Calculated properties

PBE+D3(BJ) predicts that a (010)-oriented surface of Ga2AlInP4 (space group Cm, no. 8) (5.9 Å thick layer) has an ionization potential of 5.64 eV.
DFT-r2SCAN gives a neutral Li-on-P antisite in KLi2PS4 (space group I-42m) (32-atom cell, from the pure elements) a formation energy of 2.95 eV.
DFT-PBE predicts that a (11-20)-oriented surface of hexagonal antiperovskite Ba3NSb (space group P6_3/mmc, no. 194) (15.2 Å thick layer) has a surface energy of 0.44 J/m².
DFT (LDA) gives MgZn3Cl8 (space group P1) a volume of 22.5 Å³ per atom.
DFT-PBEsol gives S substituting for Cl in Rb2ClI (space group P4/mmm) (1 in 8) a lattice constant a of 4.149 Å, a lattice constant c of 8.184 Å, a mean distance from the doped site to its 8 nearest neighbours of 3.502 Å and a change in volume per atom of 0.115 %.
DFT-PBEsol gives a (010)-oriented surface of Zn2Cd2Se3Te (space group Cm, no. 8) (6.3 Å thick layer) an electron affinity of 3.82 eV.
DFT-PBE predicts that a (11-20)-oriented surface of B2AsSb (space group P3m1, no. 156) (7.1 Å thick layer) has a mean distance to the nearest neighbour of 2.082 Å, a distance between the film's outermost nuclei of 5.944 Å and a shortest distance between two atoms of 1.988 Å.
DFT-PBEsol predicts that a (11-20)-oriented surface of CdMgSe2 (space group P3m1, no. 156) (8.6 Å thick layer) has a computed band gap of 1.98 eV.
DFT-PBEsol gives Zr2Hf2Si3GeO16 (space group P-4m2, no. 115) a mean electron effective mass of 1.48 electron masses.
DFT (LDA) gives the (100) surface of Sr2HfSnO6 (space group I4/m) (11.3 Å film) an ionization potential of 6.38 eV.
DFT (LDA) gives a (11-20)-oriented surface of BeMgO2 (space group P3m1, no. 156) (4.5 Å thick layer) (remark: doubtful: it includes the strain energy of another functional's geometry) a surface energy of 1.39 J/m².
DFT-PBEsol gives a neutral Al antisite on the Ga site (site 1 of 2) in Al2Ga5InN8 (space group I-4m2, no. 119) (32-atom cell, chemical potentials of the pure elements) a formation energy of -1.73 eV.
PBE+D3(BJ) predicts that a neutral Se antisite on the Te site (site 2 of 2) in In4TeSe2S (space group P3m1, no. 156) (cell size N_atoms = 48) has a computed gap between filled and empty levels of 0.176 eV.
DFT-PBEsol predicts that a neutral Ga vacancy (next to 1 C and 3 O) in Ga2CO (space group P3m1) (36-atom cell, from the pure elements) has a formation energy of -0.04 eV.
r2SCAN+D3(BJ) predicts that an ultrathin sheet of tetradymite-type Bi2Te2Se (space group R-3m, no. 166) (3-layer stack) has a mean electron effective mass of 0.10 electron masses.
LAK gives a neutral Al antisite on the Ni site (14-fold site) in Al6Ni3Co2Ir (space group I4/mmm, no. 139) (24-atom cell, chemical potentials of the pure elements) (remark: doubtful: it includes the strain energy of another functional's geometry) a formation energy of 1.24 eV.
DFT-PBEsol gives Mg2SnSiN4 (space group Pc) a mean distance from Sn to its 4 nearest neighbours of 2.062 Å.
PBEsol+D3(BJ) predicts that a (110)-oriented surface of MgO (9.0 Å thick layer) has an ionization potential of 4.38 eV. In experiments on MgO (Fm-3m), the ionisation energy is 6.7 eV (MIES).
revPBE gives a (001) thin film of SrS (about 12 Å thick, with barium in place of the outermost strontium) an ionization potential of 3.67 eV.
PBE+D3(BJ) predicts that Sb substituting for Pt (next to 2 S and 4 Se) in PtSSe (space group C2/m, no. 12) (doped with 12.5% antimony) has a lattice constant a of 11.76 Å, a lattice constant b of 3.672 Å, a lattice constant c of 6.371 Å, a mean distance from the doped site to its 6 nearest neighbours of 2.652 Å and a change in volume per atom of 3.606 %.
HSE06@PBE predicts that an ultrathin sheet of PbBr2 (space group Cmce, no. 64) (2-layer stack) has an ionization potential of 7.45 eV.
vdW-DF-C09 predicts that SnZrGe2O8 (space group C222, no. 21) has a mean electron effective mass of 0.36 electron masses.
PET-OMat-S (machine-learned potential) gives GeSi2C2Sn (space group Imm2, no. 44) a shear modulus (Hill average) of 61.72 GPa and a Young's modulus (Hill average) of 151.4 GPa.
PW91 gives NiSi (space group Pmmn) (remark: doubtful: it includes the strain energy of another functional's geometry) a formation energy of -0.43 eV per atom. Measurements on NiSi (Pnma) find a formation enthalpy of -20.6 kcal/mol, or -0.447 eV/atom (298 K).